DFT results

a shorted capacitor of polar (Pca21) Hf0.5Zr0.5O2 (001) on Ti-ended TiN(111) and under Au(111), 8 cation planes thick, ordered alloy, rock-salt TiN and fcc Au strained to fit the film, abrupt single-domain model, polarization counted from cubic fluorite | r2SCAN+rVV10 (remark: not checked against measurements) | lower principal strain of the bottom electrode to fit the film (positive if tensile) 1.2 % | higher principal strain of the bottom electrode to fit the film (positive if tensile) 1.4 % | lower principal strain of the top electrode to fit the film (positive if tensile) 3.9 % | higher principal strain of the top electrode to fit the film (positive if tensile) 4.1 %